Simulation summary

formula & space group & case & method & result \\
\hline
C$_{6}$Cl$_{2}$N$_{2}$S$_{4}$ & P2$_{1}$/c & - & mBEEF & computed minimum direct band gap 1.052 eV \\
K2NiF4-type strontium orthotitanate & - & +1.5% biaxial strain in (001), no Poisson relaxation & r²SCANh & computed minimum direct band gap 3.343 eV \\
InTlF6 & R-3 & - & N12-SX & computed minimum direct band gap 4.445 eV \\
yttrium sulfide fluoride & P4/nmm & in the NdSF lattice & DFT-HSE06 & computed minimum direct band gap 2.451 eV; median ħω of optical transitions 6.844 eV \\
C$_{14}$H$_{12}$N$_{2}$S$_{4}$ & P$\bar{1}$ & - & DFT (LDA) & computed minimum direct band gap 0.577 eV \\
Al$_{2}$SnS & I$\bar{4}$2d & - & WC & computed minimum direct band gap 1.175 eV \\
YAgSeTe & R$\bar{3}$m & in the LaAgSeTe lattice & DFT-PBEsol & computed minimum direct band gap 1.536 eV \\
Na$_{2}$ZrSeO$_{6}$ & R$\bar{3}$ & +2% biaxial strain in (0001), no Poisson relaxation & DFT-PBEsol & computed minimum direct band gap 1.546 eV \\